DFT results

formula  space group  system  functional  result
SrSnSSe  #123  on the lattice of SrPbSSe  TASK  calculated VBM–CBM gap 0.79 eV
KN3  #166  -  WC  calculated direct band gap 4.454 eV